Computed values

La3Zn3As3N2 (space group P21/m), (101) surface plane; r²SCAN+rVV10; ionization energy 3.70 eV
Sc2Ga4O9 (space group P-3c1), (11-20) surface; r2SCAN meta-GGA; ionization energy 6.20 eV
Cu2HgZn5Al2Te10 (space group C2), (101) surface; r²SCAN+rVV10; ionization energy 5.15 eV
scandium molybdate (Sc2Mo3O12) (space group R-3c), (01-12) surface plane; r2SCAN meta-GGA; ionization energy 8.55 eV
Ba3GaN3 (barium gallium nitride) (space group C2/m), (11-1) surface plane; r2SCAN meta-GGA; ionization energy 1.55 eV
GeS2 (space group R-3m), (0001) surface; r²SCAN+rVV10; ionization energy 5.03 eV
LiOH·H2O (space group Ama2), (110) surface plane; r²SCAN+rVV10; ionization energy 5.90 eV
cubic BaF2 (space group Fm-3m), (111) surface; r2SCAN meta-GGA; ionization energy 7.62 eV
Sr3TeSe2 (space group P-3m1), (01-12) surface plane; r²SCAN+rVV10; ionization energy 4.48 eV
TlPa3O8 (thallium protactinium oxide) (space group R-3m), (0001) surface plane; r²SCAN+rVV10; ionization energy 5.39 eV
In14CrGe6S28 (space group P-1), (001) surface; r2SCAN meta-GGA; ionization energy 4.97 eV
HfAs2O5 (space group Pbcn), (001) surface plane; r2SCAN meta-GGA; ionization energy 6.13 eV